Q: What does HSE06 give for a Mn atom occupying a Ti lattice site (site 1 of 3) in trigonal Al2NbTi3N2 [P3m1] (1/12 substitution)?
A: The electronic density of states near the Fermi level (within about 0.4 eV) is 0.312 states/eV per atom, the degree of spin polarisation around E_F is -3.76 % and the maximum site-projected spin moment is 3.865 Bohr magnetons.